First-principles data

1. clean (111) surface of iridium, reaction MoCl5 → MoCl4* + Cl* at a full inhibitor layer of aniline (bound by aniline → aniline*; 1.3 per nm²), less one molecule per cell,, in-plane cell area 1.59 nm²: r2SCAN+rVV10 Bader partial charge on the reacting Mo atom in the transition-state structure 1.62 e, Bader partial charge on the reacting Cl atom in the transition-state structure -0.45 e
2. disordered RuO2 layer on Ru(0001), with 3.8 OH per nm² (a model of ruthenium's native oxide), carrying the product of O-H* + MoO2Br2 → O-MoO2Br* + HBr, reaction MoO2Br* + H2 → MoHO2* + HBr, in-plane cell area 1.57 nm²: r2SCAN+rVV10 (remark: one patch of a glass that a learned potential made) Bader partial charge on the reacting Mo atom in the transition-state structure 2.55 e, Bader partial charge on the reacting Br atom in the transition-state structure -0.46 e